DFT results

SevenNet-0 (machine-learned potential) run on tetragonal YPtAu2 (space group I-4m2, no. 119), neutral point defect V_Pt, 36-atom cell, from the pure elements finished: formation energy = 0.94 eV
HISS+SOC run on tetragonal AlSb (space group P4_2/mnm, no. 136), (1 0 1) face, 11.3 Å film finished: ionisation energy = 5.36 eV; vs expt.: AlSb (phase not stated): ionisation energy 5.22 eV (photothreshold)
r2SCAN meta-GGA run on tetragonal AuAgIn (space group I4mm, no. 107), (1 1 0) face, 11.2 Å film (remark: doubtful: it includes the strain energy of another functional's geometry) finished: γ_surf = 0.53 J m⁻²
DFT (PBEsol) run on orthorhombic Sn4C2AsSe (space group Amm2, no. 38) finished: volume = 18.4 Å³/atom
r2SCAN meta-GGA run on orthorhombic LaCu2As2 (space group Fmmm, no. 69) finished: lattice parameter along the a axis = 5.699 Å, b = 5.697 Å, unit cell dimension c = 11.53 Å, calculated density = 7.381 g/cm^3, mean NN distance = 2.603 Å, average distance from As to its 4 nearest neighbors = 2.450 Å
PET-OMat-S (machine-learned potential) run on monoclinic Ti3Co3Ni2Al2 (space group C2/m, no. 12) finished: formation energy from the elements = -0.50 eV/atom
DFT (PBEsol) run on HfAuAg, thin film exposing the (110) face, about 8 Å thick, with Cd for the outermost Ag finished: work function = 4.44 eV
r2SCAN meta-GGA run on MnFe2Cd (space group P4/mmm), Mg substituting for Mn, 1 in 8 finished: lattice parameter along the a axis = 3.824 Å, unit cell dimension c = 4.054 Å, average distance from the dopant site to its 12 nearest neighbors = 2.800 Å, relative change in volume per atom = 0.877 %
HSE06 hybrid DFT run on orthorhombic CaPdCd (space group Pnma, no. 62), (0 0 1) face, 8.4 Å film finished: calculated band-gap energy = 0.00 eV
HSE06 hybrid DFT run on monoclinic GaAlO3 (space group Cm, no. 8), neutral point defect V_Al (site 3 of 3), 30-atom cell finished: average outward movement of the atoms coordinating the defect site = 0.059 Å, maximum host-atom displacement Δr_max = 0.255 Å
DFT (PBEsol) run on TaW (space group P-1), neutral N interstitial, 32-atom cell, W-rich finished: formation energy = -1.87 eV
PBEsol+SOC run on tetragonal Pr2O2Te (space group I4/mmm, no. 139) finished: magnetic moment per atom = 0.78 Bohr magnetons per atom
HSE06 hybrid DFT run on triclinic Mg4Zn2CoNiF16 (space group P-1, no. 2) finished: maximum local spin moment = 2.783 μ_B
SevenNet-l3i5 (machine-learned potential) run on orthorhombic Hf2TaNbGe2 (space group Immm, no. 71) finished: formation energy from the elements = -0.59 eV/atom
HSE03 run on tetragonal Y4ScAg5 (space group P4/mmm, no. 123), (1 1 0) face, 7.4 Å film finished: electronic density of states near the Fermi level (within about 0.2 eV) = 0.790 states/eV per atom
r2SCAN meta-GGA run on orthorhombic Cu2HgGeSe2Te2 (space group Fmm2, no. 42), neutral point defect Se_Ge, 32-atom cell finished: electronic density of states near the Fermi level (within about 0.4 eV) = 0.218 states/eV per atom